Relaxed structures from a DFT study of La on Hf's site near the interface of monoclinic HfO2(001) on amorphous SiO2

They can include metastable forms and reference structures, such as a clean host or a free molecule. Learned potentials proposed many of the starting structures, and made any amorphous part.

A periodic cell (Hf99LaO356Si78, net moment 1 μB), relaxed in HSE06:
534
Lattice="11.5873 11.5557 0 -11.3424 11.5557 0 0 0 26.6217" pbc="T T T"
O 0.538 4.081 0.04
O -0.992 1.833 0.102
O 2.86 8.771 0.057
O -3.552 8.867 0.103
O 7.952 8.862 0.13
O -8.002 11.329 0.106
O 3.427 11.359 0.085
O -0.864 13.406 0.102
O 0.612 15.661 0.074
O 3.009 20.209 0.103
O 1.154 6.745 0.174
O -5.373 15.638 0.157
O 1.298 18.311 0.22
O 6.289 15.695 0.31
O -1.834 5.297 0.542
O 0.567 9.304 0.514
O -8.596 13.82 0.523
O 2.893 13.886 0.505
O -1.779 16.908 0.546
O 0.715 20.878 0.487
O -3.911 11.854 0.601
O 6.34 6.359 0.701
Hf 5.6 11.329 0.722
Hf -5.78 11.389 0.665
O -6.018 7.022 0.769
O 7.513 11.707 0.751
La 3.9 6.809 0.909
Hf -1.472 9.04 0.961
Hf 3.662 18.336 0.966
Hf -1.31 20.583 0.966
Hf 0.738 2.238 1.231
Hf 0.892 13.815 1.217
Hf -3.712 16.247 1.216
Hf -3.704 4.488 1.255
Hf 9.206 12.328 1.416
Hf -2.262 12.43 1.4
Hf 4.854 14.744 1.385
Hf 2.355 10.124 1.544
Hf -6.788 14.635 1.485
Hf 0.161 5.625 1.573
Hf -9.063 10.099 1.574
Hf 0.254 17.168 1.603
Hf 6.993 7.906 1.732
Hf -4.642 7.999 1.669
O 5.71 9.458 1.725
O -3.144 14.355 1.737
O 3.517 4.746 1.804
O -10.155 11.874 1.792
O 1.301 11.911 1.783
O 8.414 14.224 1.806
O 3.749 16.458 1.763
O -5.622 9.744 1.878
O -0.84 7.372 2.003
O -0.71 18.926 2.033
O 10.108 10.676 2.406
O -1.382 10.754 2.384
O -5.918 12.963 2.396
O 5.606 13.029 2.38
O 0.876 3.77 2.547
O -3.726 6.183 2.457
O 1.045 15.339 2.547
O -8.176 8.356 2.578
O 3.177 8.486 2.634
O -0.664 1.737 2.743
O 8.627 8.639 2.747
O -2.853 8.693 2.713
O 3.97 10.991 2.682
O -0.559 13.348 2.724
O -3.472 17.66 2.699
O -7.635 10.94 2.817
O -5.136 15.624 2.765
O 6.433 15.59 2.829
O 1.817 17.835 2.816
O 1.634 6.262 2.885
O -1.147 5.132 3.231
O 3.673 14.412 3.231
O 5.738 7.449 3.318
O 1.171 9.775 3.269
O 8.288 12.124 3.325
O -3.222 12.181 3.275
O -7.878 14.329 3.281
O -0.935 16.702 3.286
O 1.35 21.28 3.264
O -5.567 7.595 3.494
Hf 0.308 11.584 3.644
Hf 2.588 4.612 3.717
Hf -1.977 6.979 3.697
Hf 4.804 9.302 3.692
Hf -11.133 11.559 3.664
Hf -4.216 13.908 3.653
Hf 7.257 13.851 3.688
Hf 2.751 16.173 3.695
Hf -6.624 9.345 3.756
Hf -1.804 18.506 3.785
Hf 4.102 12.605 4.015
Hf 1.737 7.955 4.128
Hf -2.808 10.338 4.077
Hf 8.672 10.301 4.112
Hf -7.376 12.561 4.089
Hf 1.911 19.491 4.146
Hf -0.624 3.369 4.152
Hf -5.147 5.697 4.174
Hf -0.476 14.915 4.167
Hf -5.029 17.215 4.23
O 6.649 9.978 4.392
O -4.815 10.063 4.446
O 2.063 12.341 4.393
O -2.621 3.06 4.5
O 4.306 5.345 4.506
O -9.418 12.297 4.456
O -2.499 14.641 4.486
O 4.446 16.957 4.48
O -0.262 7.574 4.573
O -0.073 19.112 4.606
O -0.94 10.575 5.039
O -5.477 12.906 5.043
O 5.985 12.853 5.032
O 1.286 3.628 5.115
O -3.253 5.936 5.117
O 10.547 10.553 5.058
O 1.437 15.197 5.107
O 3.64 8.233 5.155
O -7.811 8.257 5.171
O -3.111 17.497 5.218
O -0.327 1.467 5.34
O 4.366 10.701 5.301
O -0.187 13.031 5.329
O 2.054 6.077 5.438
O -2.529 8.401 5.369
O -7.075 10.721 5.371
O 6.717 15.328 5.384
O -4.741 15.354 5.37
O 2.198 17.635 5.421
O -2.365 19.941 5.391
O 1.352 8.98 5.919
O -3.187 11.315 5.916
O 8.266 11.271 5.925
O -7.757 13.587 5.936
O 3.724 13.592 5.896
O 1.501 20.546 5.927
O -0.977 4.384 5.963
O 5.944 6.647 6.022
O -0.837 15.927 5.983
O -5.508 6.595 6.053
Hf 1.575 1.734 6.298
Hf -2.99 4.059 6.343
Hf -0.629 8.623 6.34
Hf 6.262 10.947 6.264
Hf -5.169 10.969 6.304
Hf 1.725 13.291 6.274
Hf 3.912 6.356 6.376
Hf -2.851 15.618 6.361
Hf 4.058 17.911 6.383
Hf -0.468 20.181 6.365
Hf 3.102 9.649 6.732
Hf -1.437 11.977 6.709
Hf 10.017 11.973 6.713
Hf -6.029 14.308 6.724
Hf 5.44 14.3 6.717
Hf 0.763 5.065 6.795
Hf -3.764 7.353 6.788
Hf -8.351 9.659 6.766
Hf 0.907 16.62 6.799
Hf -3.631 18.902 6.82
O 2.139 11.443 7.032
O -4.751 9.129 7.102
O 6.714 9.125 7.092
O -9.322 11.448 7.068
O -2.374 13.788 7.128
O 9.076 13.783 7.119
O 4.488 16.083 7.14
O 4.38 4.542 7.155
O -0.159 6.86 7.238
O -0.017 18.412 7.255
O -0.59 10.281 7.641
O 6.325 12.586 7.645
O 1.645 3.354 7.723
O -5.136 12.607 7.664
O 1.779 14.904 7.713
O -0.464 21.836 7.656
O -2.899 5.655 7.769
O -7.463 7.957 7.777
O 3.994 7.958 7.766
O -2.765 17.201 7.815
O -6.674 10.519 7.946
O 4.779 10.515 7.907
O 0.229 12.843 7.941
O 0.095 1.287 7.95
O 2.447 5.912 8.048
O -2.116 8.195 8.032
O -4.322 15.179 7.989
O 7.14 15.176 7.991
O 2.578 17.467 8.047
O -1.983 19.743 8.045
O 2.009 9.3 8.502
O -2.521 11.635 8.513
O 8.949 11.636 8.52
O -7.059 13.989 8.544
O 4.41 13.984 8.537
O 2.128 20.852 8.519
O -0.315 4.708 8.624
O -0.174 16.263 8.632
O -4.798 7.036 8.681
O 6.655 7.028 8.676
Hf -5.793 8.806 8.947
Hf 5.662 8.806 8.929
Hf -10.376 11.114 8.885
Hf 1.09 11.11 8.867
Hf -3.43 13.427 8.901
Hf 8.03 13.423 8.898
Hf 3.324 4.207 8.979
Hf 3.452 15.758 8.977
Hf -1.237 6.513 9.069
Hf -1.103 18.063 9.084
Hf 4.826 12.144 9.276
Hf -6.64 12.154 9.293
Hf 0.158 2.894 9.378
Hf -4.365 5.205 9.434
Hf -2.086 9.833 9.358
Hf 9.38 9.831 9.365
Hf 0.288 14.443 9.373
Hf 2.488 7.553 9.452
Hf -4.241 16.759 9.453
Hf 2.619 19.106 9.465
O -4.071 9.537 9.732
O 7.39 9.531 9.722
O -8.634 11.809 9.678
O 2.829 11.813 9.655
O -1.832 2.44 9.862
O 0.527 7.099 9.924
O -1.702 13.997 9.864
O -6.247 16.442 9.871
O 5.219 16.448 9.863
O 0.659 18.65 9.939
O -0.207 10.134 10.197
O 6.71 12.394 10.246
O -0.084 21.686 10.21
O 2.019 3.179 10.31
O -4.754 12.401 10.257
O 2.149 14.733 10.305
O -2.505 5.374 10.395
O -7.034 7.737 10.397
O 4.425 7.737 10.387
O -2.378 16.942 10.428
O -6.321 10.228 10.523
O 5.136 10.227 10.499
O 0.591 12.545 10.543
O -3.999 14.846 10.532
O 7.456 14.844 10.527
O 0.464 0.99 10.551
O 2.835 5.599 10.643
O 2.961 17.154 10.643
O -1.771 7.91 10.731
O -1.641 19.471 10.733
O 2.109 8.825 11.107
O 8.971 10.943 11.14
O -2.492 10.951 11.136
O -7.024 13.181 11.07
O 4.442 13.171 11.059
O 2.24 20.386 11.117
O -0.215 3.865 11.255
O -0.083 15.415 11.258
O -4.747 6.115 11.519
Hf -9.022 12.763 11.531
Hf 2.446 12.761 11.52
O -4.631 17.669 11.512
Hf -2.252 3.622 11.583
Hf 4.707 5.919 11.632
Hf 7.062 10.447 11.598
Hf -4.399 10.456 11.608
Hf -2.116 15.173 11.593
Hf 4.836 17.476 11.633
Hf 0.116 8.239 11.712
Hf 0.246 19.8 11.72
Hf -0.704 11.526 11.829
Hf 10.758 11.525 11.838
Hf 6.25 13.748 11.788
Hf -5.211 13.755 11.797
Hf -7.606 9.465 11.908
Hf 3.854 9.457 11.891
Hf 1.552 4.587 12.035
Hf 1.681 16.144 12.036
O 3.022 11.131 12.331
Hf -3.054 7.027 12.39
O 7.523 8.745 12.362
O -3.938 8.756 12.378
O -8.434 11.141 12.351
Hf -2.923 18.573 12.372
O -6.331 15.413 12.502
O 5.132 15.407 12.489
O 1.461 6.863 12.578
O 1.593 18.427 12.587
O -0.448 9.829 12.705
O -0.323 21.386 12.718
O 2.542 2.887 12.845
O -1.704 13.2 12.796
O 9.756 13.197 12.794
O 2.667 14.44 12.843
O -4.135 12.224 12.88
O 7.324 12.22 12.873
O -7.45 7.701 13.001
O 4.003 7.698 12.994
O -3.725 14.621 13.041
O 7.735 14.618 13.034
O -2.122 4.937 13.084
O -6.003 10.503 13.096
O 5.456 10.501 13.078
O 0.818 12.202 13.148
O -1.986 16.481 13.097
O -0.982 7.06 13.177
O -10.647 12.207 13.153
O -0.853 18.611 13.168
O 3.284 5.381 13.281
O 3.415 16.941 13.279
Si -7.348 14.656 13.545
Si 4.12 14.656 13.541
Si 2.715 6.874 13.594
O 4.902 13.149 13.591
O -6.556 13.153 13.594
Si -3.091 13.256 13.646
Si 8.368 13.252 13.64
Si 2.849 18.434 13.599
O 0.466 4.768 13.653
O 0.601 16.326 13.656
Si -0.885 5.57 13.938
Si -0.751 17.127 13.94
Si -6.305 11.611 14.238
Si 5.157 11.603 14.227
O 1.602 9.818 14.267
O 1.736 21.386 14.275
O -3.389 6.924 14.37
O -3.258 18.472 14.35
Si -10.631 11.287 14.472
Si 0.827 11.278 14.463
O 2.305 7.404 15.067
O -0.678 11.015 15.054
O 3.922 11.05 15.065
O 10.795 11.022 15.064
O -7.538 11.068 15.084
O -7.475 15.031 15.065
O 4.013 15.056 15.056
O 2.443 18.971 15.073
O -3.139 13.237 15.269
O 8.317 13.231 15.262
O -5.202 11.815 15.386
O 6.256 11.805 15.381
O -1.065 5.362 15.536
Si 1.617 8.798 15.539
O 8.986 9.094 15.537
O -0.922 16.934 15.54
Si 1.753 20.364 15.544
O -2.495 9.101 15.557
O -9.826 11.973 15.722
O 1.636 11.958 15.713
Si -3.228 7.654 15.778
Si -3.106 19.212 15.753
O 0.073 8.648 15.966
Si -1.11 9.771 16.009
O 0.209 20.207 15.965
Si -0.98 21.324 16.007
Si 7.01 12.941 16.229
Si -4.45 12.953 16.233
Si -8.56 11.142 16.312
Si 2.903 11.125 16.297
O -4.681 7.849 16.433
O 6.774 7.877 16.378
O -5.335 14.312 16.423
O 6.123 14.296 16.431
Si -6.734 15.146 16.481
Si 4.729 15.138 16.487
O 4.754 5.177 16.719
O -8.999 9.613 16.688
O 2.461 9.598 16.677
O 4.89 16.716 16.766
O -2.418 6.885 16.983
O -2.319 18.436 16.97
Si -1.201 5.832 17.073
Si -1.087 17.401 17.075
O -1.235 10.329 17.501
O 10.221 10.312 17.504
O -7.778 14.546 17.545
O 3.661 14.528 17.52
O 0.172 6.537 17.555
O 4.592 7.713 17.647
O -7.927 11.901 17.575
O 3.542 11.883 17.556
O 0.269 18.125 17.578
O -6.884 7.711 17.652
O -4.145 12.344 17.697
O 7.327 12.334 17.69
Si -5.375 8.317 17.794
Si 6.106 8.312 17.764
Si 4.21 6.153 17.899
O -5.138 9.903 17.875
O 6.342 9.895 17.883
Si 4.325 17.709 17.92
O 2.637 6.002 18.133
O 2.745 17.565 18.115
O -1.444 4.674 18.223
O -1.319 16.233 18.217
Si 3.207 13.246 18.371
Si -8.244 13.268 18.394
O 1.525 1.743 18.716
Si -4.429 11.09 18.713
Si 7.043 11.088 18.717
O 1.633 13.261 18.692
Si 1.209 6.363 18.772
Si 1.327 17.927 18.773
O 6.708 7.655 19.129
Si -1.399 10.592 19.07
Si 10.074 10.598 19.069
O 5.016 5.629 19.194
O -4.82 7.699 19.2
O 5.101 17.214 19.245
O -2.993 10.705 19.371
O 8.482 10.718 19.381
O -0.594 11.933 19.442
O 10.891 11.939 19.42
O 1.322 7.72 19.619
O 1.451 19.272 19.64
Si -0.752 4.381 19.693
O 0.656 5.181 19.724
O -7.345 13.292 19.717
O 4.104 13.28 19.694
Si -0.618 15.933 19.681
O 0.791 16.73 19.715
Si 0.517 13.022 19.845
Si 0.399 1.479 19.852
O -0.717 9.389 19.915
O -5.51 11.389 19.872
O 5.958 11.392 19.87
O -0.584 20.957 19.924
O -0.443 2.836 20.005
Si 6.184 6.396 19.991
O -0.312 14.388 19.984
Si -5.335 6.432 20.06
O -4.095 5.458 20.339
O -3.937 16.951 20.262
O 1.819 10.124 20.449
Si 0.726 8.919 20.492
O -9.633 10.122 20.462
Si 0.854 20.479 20.501
Si -6.506 12.339 20.705
Si 4.946 12.338 20.689
O -1.678 4.866 20.93
O -1.529 16.416 20.929
O -10.151 12.553 21.203
O 1.316 12.556 21.196
O 5.5 6.811 21.406
O -6.033 6.816 21.481
O 5.955 13.266 21.526
Si -3.009 16.558 21.523
Si -3.142 5.011 21.563
Si -9.258 11.237 21.588
Si 2.199 11.233 21.581
O -7.655 11.544 21.563
O 3.805 11.537 21.55
O -5.481 13.239 21.556
O -6.071 15.741 21.915
O 0.547 8.481 22.043
O 5.348 15.745 22
O 7.872 15.143 22.149
O 0.668 20.045 22.055
O -3.569 15.145 22.155
Si -5.074 14.556 22.374
Si 6.373 14.55 22.384
Si 5.036 5.689 22.475
Si 5.142 17.249 22.571
O -3.082 17.777 22.611
O -3.178 6.179 22.708
O 3.511 5.766 22.918
O -9.742 10.611 23.025
O 1.711 10.608 23.014
O 3.652 17.354 23.123
Si 0.736 9.336 23.402
Si 0.875 20.894 23.412
O -5.37 17.414 23.789
O -5.481 5.849 23.857
O -0.705 9.829 23.92
O 6.194 14.023 23.914
O -5.306 14.093 23.919
Si -3.96 18.159 23.936
Si -4.083 6.604 24.001
O -0.553 21.376 23.97
O -4.35 8.171 24.248
O 1.641 4.774 24.301
O 7.122 8.153 24.287
O -1.222 12.268 24.323
O 10.237 12.262 24.33
O -0.203 2.978 24.417
Si 3.168 5.243 24.423
O -0.144 14.563 24.427
O 1.856 16.166 24.403
O -3.196 10.421 24.478
O 8.279 10.404 24.5
O 1.304 8.418 24.594
O -7.797 12.98 24.624
O 3.65 13.013 24.585
Si 3.353 16.708 24.587
O 1.474 19.966 24.592
O -0.815 5.476 24.766
Si -1.668 10.773 24.785
Si 9.803 10.77 24.803
O -7.312 15.472 24.842
O -0.589 17.089 24.783
Si 4.948 13.976 24.92
Si -6.574 14.056 24.901
O 4.302 15.447 24.972
Si 0.317 4.374 25.058
Si 0.455 15.915 25.081
Si -0.382 1.612 25.207
Si -0.27 13.181 25.204
O -3.159 17.511 25.186
O -3.355 6.025 25.331
Si -4.196 9.422 25.279
Si 7.279 9.414 25.313
O 3.479 6.377 25.456
O -5.531 10.21 25.691
O 5.937 10.191 25.716
O -10.231 12.598 25.666
O 1.239 12.669 25.67
O 3.553 17.773 25.723
Si -1.81 6.208 25.794
Si -1.672 17.771 25.76
O -1.378 7.721 26.017
Si -8.606 12.627 25.98
Si 2.876 12.684 25.972
O -1.23 19.279 26.009
Si 1.403 8.225 26.191
Si 1.523 19.779 26.188
O -1.505 10.772 26.4
O 9.958 10.778 26.422
O 5.336 13.349 26.384
O -6.122 13.485 26.387
